Simulation summary

## monoclinic arsenic triselenide, interstitial lithium
r2SCAN+rVV10 results
net atomic charge of Li from Bader analysis, defect charge state +1: 0.89 e

## diamond-cubic Ge (Fd-3m), Li on Ge's site
r2SCAN meta-GGA results
remark: this charge state isn't settled
net atomic charge of Li from Bader analysis, defect charge state -1: 0.82 e

## orthorhombic ordered Mg0.5Zn0.5O (#26), substitutional lithium impurity at the zinc site, alloy with an ordered atomic arrangement
r2SCAN meta-GGA results
net atomic charge of Li from Bader analysis, defect charge state -1: 0.89 e